formula, space group, system, theory, remark, electron effective mass [mₑ], experiment
yttrium orthoaluminate (YAlO₃), R3m, -, TPSS, -, 0.48, -
Na₃SbSeS₃, R3m, -0.75% (0001) biaxial strain, LDA, doubtful, 0.72, -
SiO2, Ima2, -, PBE, -, 1.23, "SiO2 (amorphous): electron mass 0.5 m_e (film, tunnelling effective mass, thermally grown thin oxide, Fowler-Nordheim tunnelling)"
hafnium germanate (HfGeO₄), Cmmm, +2% (001) biaxial strain, LDA, -, 0.35, -
KBiZr₂O₆, Pmm2, +3.6% [010] uniaxial strain, PBE, doubtful, 1.28, -
Cd₂HfSiN₄, Pc, -, PBE, -, 0.37, -
ScZnInO₄, R3m, -, PBE, -, 0.31, -
silver sulfide bromide (Ag₃SBr), R32, -, r2SCAN, -, 0.21, -
Sc₂Se₂Te, R3m, -, PBE+D2, doubtful: the gap is so narrow that the bands may be inverted, 0.44, -
mercurous sulfate (Hg₂SO₄), P2/c, "ε_biax = -3% in the (001) plane, all other strains zero", rev-vdW-DF2, -, 0.38, -
WMoSSe₃, P3m1, -, PBE, -, 0.54, -
Sn₂SSe₃, P-3m1, +0.5% (0001) biaxial strain, LDA, -, 0.32, -
Sc₂AsPO₈, I-4m2, -, r2SCAN, -, 0.89, -
SnSiO₄, Pmma, -, LAK, -, 0.53, -
Li₂TaNbS₆, R3, -, PBE, -, 0.55, -
ZnZrI₆, R3, shear strain of +4.5% between the [11-20] and [1-100] directions, GLLB-SC, doubtful, 0.71, -